| Formula | Symmetry | Case | Functional | Remark | Result |
|---|---|---|---|---|---|
| MoSeTe | P$\bar{3}$m1, No. 164 | freestanding sheet, 3-layer | rSCAN | doubtful | ionization potential 4.38 eV |
| TiO2-II | Pbcn | V substituting for Ti, 1 in 8 | DFT (r2SCAN) | - | lattice parameter a 4.540 Å; length of lattice vector b 5.502 Å; unit-cell parameter c 4.912 Å; avg. dopant–NN distance (6 neighbors) 1.947 Å; relative change in volume per atom -0.375 % |
| WMo | Cmmm, No. 65 | (010) surface, film 4.5 angstroms in thickness | DFT (PBE) | doubtful | mean density of states in a window of roughly ±0.2 eV centred on E$_F$ 1.037 states/eV per atom |
| Ca$_{12}$N$_4$As$_3$P | Pm, No. 6 | - | mBJ | - | direction-averaged hole mass m$_h$ (harmonic mean) 0.458 m0 |
| Sn$_3$SSe$_3$Te$_2$ | - | freestanding sheet | rSCAN | doubtful | ionization potential 5.84 eV |
| Si$_3$GeO$_8$ | C2/m, No. 12 | - | DFT (PBE) | - | computed energy gap 3.98 eV |
| Au2Ag | - | (0001) film, about 14 Å thick ({111} on the underlying cubic axes), with Ni for the outermost Au | DFT (PBEsol) | - | net magnetic moment μ 0.17 μB/atom |
| Rb$_4$PtPdC$_4$ | P$\bar{3}$m1, No. 164 | (11$\bar{2}$0) surface, film 8.0 angstroms in thickness | revPBE | - | ionization potential 1.98 eV |
| Sn$_7$ZnO$_8$ | Cm, No. 8 | freestanding sheet, layer count 1 | PBE+D3(BJ) | - | ΔH$_f$ -1.21 eV/atom |
| Hg2STe | R3m | (11-20) surface, 8.8 Å film | DFT-LDA | - | computed direct band gap 0.684 eV |
| Y$_2$TaNbO$_7$N | P1, No. 1 | well-separated dopants | PBE0 | - | computed E$_{LUMO}$ − E$_{HOMO}$ 2.602 eV; total spin magnetic moment of the cell 2 μ_B; maximum site-projected spin moment 0.588 μ_B |
| Ti5NbN6 | C2/m | (100) surface, 4.5 Å film | PET-OMAD-S (machine-learned potential) | - | surface energy 2.95 J m-2 |